r2SCAN predicts that Ga diffusing by the vacancy mechanism in molybdenum monophosphide (P-6m2, no. 187) (substitutional on the P site, paired with V_P) (remark: this method missed its lab check) has an activation energy for diffusion with a frozen-in vacancy concentration of 1.95 eV.
HSE06 gives a defect pair of a C atom occupying an O lattice site and a Lu atom occupying a Hf lattice site in m-hafnium(IV) oxide (lowest-energy structure taken separately for each charge) (remark: the supercell may bias an open shell's anisotropy; not checked against measurements) a Fermi level above EV at which the stable charge state changes between +2 and 0, for a hydrostatic volume change of -1.5% of 3.188 eV, a Fermi level above EV at which the stable charge state changes between +2 and 0, for a hydrostatic volume change of +1.5% of 3.103 eV, a Fermi level above EV at which the stable charge state changes between +2 and 0, with -2% biaxial strain in the (001) plane of 3.262 eV, a Fermi level above EV at which the stable charge state changes between +2 and 0, with +2% biaxial strain in the (001) plane of 3.081 eV, a CTL (+2/0) referenced to the valence band edge at -1% strain, uniaxial loading along [100] of 3.177 eV and a CTL (+2/0) referenced to the valence band edge at +1% strain, uniaxial loading along [100] of 3.093 eV.
detailed balance with unit sticking on r²SCAN+rVV10//rev-vdW-DF2 gives CH3I on (110)-oriented tetragonal MoSi2 with a mixed Mo/Si terminating layer (remark: the same calculation in rev-vdW-DF2 missed its lab check on binding energies) a base-10 logarithm of the desorption rate constant in s⁻¹ at 200 °C of 4.6, a base-10 logarithm of the desorption rate constant in s⁻¹ at 300 °C of 6.4 and a base-10 logarithm of the desorption rate constant in s⁻¹ at 400 °C of 7.6.
r²SCAN with HSE06 band edges predicts that a Ce atom occupying a Sc lattice site in ordered Sc0.125Al0.875N (Cm, no. 8) (alloy with an ordered atomic arrangement) (remark: less sure for a partly filled d or f shell; the host's gap may be too narrow; not checked against measurements) has an ε(+/0) − Ev of 3.22 eV and an Ec − ε(+/0) of 2.13 eV.
LDA on r²SCAN+rVV10 geometries gives a vacuum-separated Hf0.5Zr0.5O2 (001) slab containing 6 cation layers and constructed from the monoclinic structure (space group P21/c) (Hf and Zr in alternate planes, 2×1 cell, bare, doped with 1 Ge for Hf per 53 Å² cell, dopants in the second cation layer at the face with the lower vacuum level before doping) (remark: not checked against measurements) an energy of solution of germanium from rutile GeO2, forming monoclinic HfO2 of 0.632 eV per Ge and a change in the vacuum-level step ΔE_vac due to doping (high-E_vac minus low-E_vac surface, labeled before doping) of -0.11 eV.
RPBE//rev-vdW-DF2 predicts that the reaction Si2Cl6* → 2 SiCl3* on Co/Si-terminated CoSi(100) precovered with 1.9 (Cp) per nm² (1.56 nm² cell) (remark: the barrier may be far too high, as the path may not begin at the reactant's lowest pose; the clean surface's value is doubtful; the clean surface's cell may differ in width) has a transition-state energy relative to that on the clean surface, both referenced to the gas phase of 1.62 eV.
binary-encounter-Bethe (BEB) theory on G0W0 levels//ωB97X-D3(BJ) gives gaseous NH (name: imidogen) (remark: this method missed its lab check) a peak electron-impact TICS of 2.15 Å².
rev-vdW-DF2 predicts that the band of the C-O stretch of O bonded to C and Ru (one mode per cell) at the reacting site after the step CoCp(CO)2 → Co(C5H5)(CO)* + CO* on pristine Ru(0001) slab (slab model with a cell area of 1.0 nm²) (remark: the product may have lower forms) has a mean length of the bonds involved in the stretch of 1.247 Å.
PBEsol with a finer k-mesh on r²SCAN+rVV10 geometries gives a parallel-plate capacitor of wurtzite-type AlN(0001) with both W(110) plates grounded (8 cation planes thick, bcc W strained to fit the film, abrupt single-domain model, polarized from bottom to top, with one N vacancy in the layer of cation plane 3 from the bottom, one per 42 Å², neutral cell) (remark: not checked against measurements) a defect formation energy of the vacancy (chemical potential from N2 at 0 K, no correction applied) of 5.30 eV.
rev-vdW-DF2 predicts that the band of the Si-O stretch of O bonded to Ga and Si (mixed with the Ga-O stretch of O bonded to Ga and Si; one mode per cell) at the reacting site before the step Ga-O-H* + HfCl4 → Ga-O-HfCl3* + HCl (earlier: GaMe3 binds at O-H and loses Me as CH4, then H2O replaces the grafted group's Me with OH, releasing CH4 (twice)) on α-cristobalite SiO2(101) with 4.9 single silanols per nm² (1.6 nm² cell) has a mean length of the bonds involved in the stretch of 1.607 Å.
r²SCAN-D4/SMD//B3LYP-D4 predicts that the aqueous reaction Si(NH2)(OH)2-N(SiH3)2 + H2F3⁻ (Si–N scission, SiN_x cluster model) (plus 3 explicit H2O, etchant conc. 1 M, proceeding associatively) (remark: this method missed its lab check) has a Gibbs free energy of association of the separated reactants into the reactant complex at 25 °C of -15.4 kJ mol⁻¹, a Gibbs free energy of the first transition state (Si-F bond formation) relative to the separated reactants at 25 °C of 12.4 kJ mol⁻¹, a Gibbs energy change from the separated reactants to the first intermediate (adduct) at 25 °C of -32.3 kJ mol⁻¹, a Gibbs free energy of TS2 (Si–F bond formation with H transfer) relative to the separated reactants at 25 °C of -3.6 kJ mol⁻¹, a G(INT2, adduct) − G(separated reactants) at 25 °C of -28.8 kJ mol⁻¹ and a ΔG‡ of TS3 (step with 2 H transfers) with respect to the separated reactants at 25 °C of -14.3 kJ mol⁻¹.
HSE06 predicts that a Hg atom occupying a Si lattice site in 4H-carborundum (P63mc, no. 186) (4H polytype, charge 0, spin 1, on the hexagonal site of Si, about Cs symmetry, nucleus: Si with 4 C at 1.86 to 1.89 Å, 3.8 Å from the atom with the most spin, mean of 2 alike) (remark: rough, as it's sensitive to the k-mesh; the isotropic part lacks core polarization) has a Si-29 contact hyperfine constant of 12.3 MHz and a silicon-29 dipolar hyperfine coupling constant (A∥ − A_iso)/2 of -0.66 MHz.
ωB97X-D3(BJ) predicts that the prereaction complex for gas-phase formation of Sn(CH3S)Cl and HCl from SnCl2 and CH3SH by protonolysis (S = 0) has a S_rel (298 K, 1 bar, separated reactants as zero) of -151.1 J/(mol K) and a net Hirshfeld charge on the first reactant moiety of -0.25 e.
HISS gives a Fe atom occupying a Zr lattice site in monoclinic zirconium(IV) oxide (P21/c, no. 14) (spin-polarized, total moment 4 μB at charge state 0 and 5 μB at charge state -1) (remark: the spin is unsure; such values missed their lab check) a vertical transition energy for radiative electron capture, initial charge state 0 of 3.88 eV.
transition-state theory on ωB97M-V//r²SCAN+rVV10 gives the ligand transfer F* + SiI(CH3)3 → I* + SiF(CH3)3, which hands I to a top Li atom (originally bonded to 5 F) on (100) surface of LiF (in-plane supercell area: 1.18 nm2) (remark: r2SCAN+rVV10 missed its lab check on barriers; the products lie above the transition state) a base-10 logarithm of the forward rate constant in s⁻¹ at 150 °C, with the adsorbed state as the initial state of -3.1, a base-10 logarithm of the forward rate constant in s⁻¹ at 250 °C, with the adsorbed state as the initial state of -0.1 and a base-10 logarithm of the forward rate constant in s⁻¹ at 350 °C, with the adsorbed state as the initial state of 1.9.
LAK on r²SCAN geometries gives a Ga atom (bonded to 4 O; 1.58 Å from the defect) at an O vacancy (charge +2; the missing O was bonded to 2 In, 1 Ga and 1 Zn; nearest metals Ga at 1.6 Å, Zn at 2.1 Å, In at 2.6 Å, In at 2.8 Å and Zn at 3.4 Å) in a-InGaZnO (In:Ga:Zn = 2:1:2) (remark: such values missed their lab check; a learned potential made the glass) a nuclear quadrupole coupling constant C_Q of ⁷¹Ga of 25.0 MHz.